| Crystal | Space group | Functional | Result |
|---|---|---|---|
| monoclinic Cs<sub>2</sub>InPuCl<sub>6</sub> | P2<sub>1</sub>/c | r2SCAN+U | formation enthalpy -2.11 eV per atom |
| rhombohedral Dy<sub>6</sub>IrO<sub>12</sub> | R-3 | r2SCAN shifted to the HSE06 gap | static refractive index n(0) 2.23; clamped-ion dielectric permittivity ε(∞) 4.97; RI at 589 nm 2.57; zero-frequency electronic birefringence Δn(0) 0.041; birefringence Δn at 589 nm 0.088; direct absorption onset at α = 1 μm⁻¹ 2.22 eV |